DFT results

[DFT-HSE06] Bi4SeTe5 (space group Imm2, #44) (remark: doubtful: it includes the strain energy of another functional's geometry): formation energy per atom = -0.04 eV per atom
[SevenNet-l3i5 (machine-learned potential)] AuInO2 (space group R-3m, #166): formation energy per atom = -0.99 eV per atom
[MS-B86bl] Al4Bi3Sb (space group I4mm, #107) (remark: doubtful: it relaxed to a cell whose proportions differ from the given one's by over 8%): formation energy per atom = 0.09 eV per atom
[r²SCAN+rVV10] NbReS3Se (space group P3m1): formation energy per atom = -0.71 eV per atom
[DFT-HSE06] Nb3VCrN5 (space group R3m): formation energy per atom = -1.02 eV per atom
[DFT-PBEsol] CsRbV2N4 (space group F-43m, #216) (remark: doubtful: it includes the strain energy of another functional's geometry): formation energy per atom = -1.13 eV per atom
[DFT (LDA)] Ta2RuGe2 (space group P4/mbm, #127): formation energy per atom = -0.24 eV per atom
[vdW-DF-cx] BaAg2AlSe4 (space group I-42m, #121) (remark: doubtful: it includes the strain energy of another functional's geometry): formation energy per atom = -0.89 eV per atom
[AM05] MgCoCuZn (space group Pmmm, #47) (remark: doubtful: it includes the strain energy of another functional's geometry): formation energy per atom = 0.02 eV per atom
[DFT-HSE06] MgBe3SeTe3 (space group Amm2, #38): formation energy per atom = -0.57 eV per atom
[vdW-DF3-opt2] KAsSeTe (space group R3m) (remark: doubtful: it includes the strain energy of another functional's geometry): formation energy per atom = -0.50 eV per atom
[MACE-MPA-0 (machine-learned potential)] Ti3MoCo2Si2Ge (space group Imm2, #44): formation energy per atom = -0.70 eV per atom
[PET-OMat-S (machine-learned potential)] Ru2TiNiAl4 (space group P4mm, #99): formation energy per atom = -0.59 eV per atom
[DFT-r2SCAN] PbHgZn2Se4 (space group P3m1, #156): formation energy per atom = -0.54 eV per atom
[DFT-r2SCAN] Ge2Si7C3 (space group Cm): formation energy per atom = 0.25 eV per atom
[BEEF-vdW] Ca2PdIrIn (space group Pnma, #62) (remark: doubtful: it includes the strain energy of another functional's geometry): formation energy per atom = -0.56 eV per atom
[OFR2] Pb3Ge3S2Se4 (space group P-3m1, #164): formation energy per atom = -0.40 eV per atom
[DFT-r2SCAN] TlVBr6 (space group F-43m, #216): formation energy per atom = -0.94 eV per atom
[DFT-PBEsol] Zr4Te5S (space group C2/m, #12): formation energy per atom = -1.08 eV per atom
[DFT-PBEsol] Pt4Zr4CN (space group C2/m): formation energy per atom = 0.26 eV per atom
[DFT-r2SCAN] In3Al2As2Sb3 (space group R3m, #160): formation energy per atom = -0.27 eV per atom
[DFT-HSE06] MgPdPtGe2 (space group I-4m2, #119): formation energy per atom = -0.49 eV per atom
[DFT-r2SCAN] Pb2MgSeTe2 (space group I4/mmm, #139): formation energy per atom = -0.68 eV per atom
[DFT-PBEsol] Mg2PdH4 (space group I4/mmm): formation energy per atom = -0.26 eV per atom